Computed values

formula & symmetry & system & functional & remark & result \\
\hline
Si–Si bond oxidation by H$_2$O$_2$ in the presence of HF in water (SiH$_2$(SiH$_3$)-SiH$_3$ cluster model of Si) & - & microsolvated by 3 additional waters, 1 M etchant with its components preassociated, oxidation in a single step & ωB97M-V/SMD//B3LYP-D4 & this method missed its lab check & Gibbs free energy barrier at 25 °C (largest rise from the reactants or any preceding minimum) 129.9 kJ/mol; log10(k$_{Eyring}$/s⁻¹) per bond at 25 °C with 1 mol/L pre-associated etchant -10.0 \\
MoHO$_2$Cl adsorbed on the Mo (110) facet & - & - & rev-vdW-DF2 & this method missed its lab check & formation energy taking Mo(s), HCl(g), H$_2$O(g) and H$_2$(g) as the reference states -4.22 eV \\
interstitial C at the asymmetric 64° grain boundary (8 -9 1 12)/(3 2 -5 -18) in hcp Ru & - & site ranked 89 of 106 from the most stable by a learned potential, 0.8 solute atoms per nm² & r²SCAN & not checked against measurements & solute energy relative to that at its most favourable site in bulk Ru (negative values indicate a segregation tendency) 0.34 eV \\
orthorhombic Ni$_2$Si & No. 62 & free-standing (001) nanofilm (thickness 0.35 nm), 6-atomic-layer slab, Ni-terminated on both sides, unrelaxed spacing of 0.64 Å to the subsurface Si layer & PBEsol on rescaled r²SCAN geometries & not checked against measurements & energy ΔE above the bulk crystalline phase (T = 0 K) 0.892 eV per atom; excess energy normalized by the nominal surface area at 0 K 2.36 J/m2 \\
dissociation step *CCHCHCHC → *CHCHCHC + *C on the (111) facet of Ir & - & - & harmonic transition-state theory on optB88-vdW//rev-vdW-DF2 & the same calculation in rev-vdW-DF2 missed its lab check on barriers & log10 k$_{fwd}$ (s⁻¹) at 200 °C -5.1; log10 k$_{fwd}$ (s⁻¹) at 300 °C -2.1; log10 k$_{fwd}$ (s⁻¹) at 400 °C 0.1; log10 k$_b$ (s⁻¹ per site, unit coverages) at 300 °C 4.6 \\
adatom of tantalum on the CuAl$_2$-type Ta$_2$Si(101) surface terminated by both Si and Ta atoms & - & without reconstruction, thermodynamically most stable termination & PBEsol + transition-state theory with r²SCAN vibrations & the same calculation in r2SCAN missed its lab check on pure metals' adatoms; its lowest form is Ta on Si's site plus Si adatom; this ideal face wouldn't be stable in equilibrium & log10 of the single-defect diffusivity in the [$\bar{1}$$\bar{1}$1] direction in cm² s⁻¹ at 300 °C -13.7; common logarithm of the surface mass-transport product δD (cm³/s) for diffusion along [$\bar{1}$$\bar{1}$1] in stoichiometric material at 100 °C -33.7; common logarithm of the surface mass-transport product δD (cm³/s) for diffusion along [$\bar{1}$$\bar{1}$1] in stoichiometric material at 300 °C -25.6; common logarithm of the surface mass-transport product δD (cm³/s) for diffusion along [$\bar{1}$$\bar{1}$1] in stoichiometric material at 400 °C -23.3 \\
α-cristobalite SiO2(101) with 4.9 single silanols per nm² & - & etch step (*O)3Si(NH2) + HCl(g) → (*O)3SiCl + NH3(g) (HCl replacing NH2), 1.63 nm² cell & HSE06-D3(BJ)//r²SCAN+rVV10 & not checked against measurements & reaction energy from separated reactants to separated products -0.22 eV; ΔE$_{rxn}$ from isolated reactants to adsorbed products (before desorption) -0.44 eV; energy required to desorb the volatile reaction product 0.21 eV \\
adlayer of NbCp on Si-terminated NbSi2(10-12) & - & lateral cell area: 1.53 nm² & r²SCAN+rVV10//rev-vdW-DF2 & not checked against measurements; may be too high, as it was run without spin & E$_f$ per adsorbate at 0.7 nm⁻² (average, referenced to Nb(s), CH$_4$(g) and H$_2$(g)) 3.71 eV; E$_f$ per adsorbate at 1.3 nm⁻² (average, referenced to Nb(s), CH$_4$(g) and H$_2$(g)) 3.79 eV \\
an isolated pair of neutral C and S atoms & - & lowest electronic state found, relative to the separate atoms & scalar-relativistic Hartree-Fock & not checked against measurements; the basis may hold a barely bound electron too tightly & V(r = 0.15 Å) 3820.9 eV \\
Ge(100) (2×1) dimer surface, one OH and one H per dimer, OH on the same-side atom of successive dimers & - & reaction O-H* + MoO2Cl2 → O-MoO2Cl* + HCl (first ligand exchange), lateral cell area of 1.28 nm² & transition-state theory on RPBE//r²SCAN+rVV10 & r2SCAN+rVV10 missed its lab check on barriers & log10 of the gas-surface reaction rate in s⁻¹ per free site at a reactant gas pressure of 1 Torr and 200 °C -8.1; log10 of the gas-surface reaction rate in s⁻¹ per free site at a reactant gas pressure of 1 Torr and 300 °C -6.7; log10 of the gas-surface reaction rate in s⁻¹ per free site at a reactant gas pressure of 1 Torr and 400 °C -5.7 \\
atomic H adsorbed on GaAs(110), with one OH on each top Ga and one H on each top As & - & coverage of 0.74 × 10¹⁴ cm⁻² & RPBE-D3//r²SCAN+rVV10 & not checked against measurements; the surface is metastable, as it has a lower form; at best metastable, as a reacted form is lower in r2SCAN+rVV10; a bond of the surface opens & E$_{slab}$+ads − E$_{slab}$ − E$_{ads}$,free -0.73 eV; energy of adsorption from half an isolated H$_2$ molecule 1.56 eV \\
m-HfO$_2$ & - & substitutional tungsten on the hafnium site, spin magnetic moments of 1 and 2 μB in charge states +1 and 0, respectively & DD-r²SCAN & the host also self-traps holes; such barriers missed their lab check, and real ones can be far lower & hole capture barrier from Marcus theory (initial charge state 0) 1.85 eV \\